{"compound": "AmAt2·2H2O", "space_group": "C2/c, No. 15", "method": "r2SCAN", "CBM effective mass [mₑ]": 0.20}
{"compound": "ZrCuSiAs-type LaZnAsO", "space_group": "P4/nmm", "method": "r2SCAN", "CBM effective mass [mₑ]": 0.26}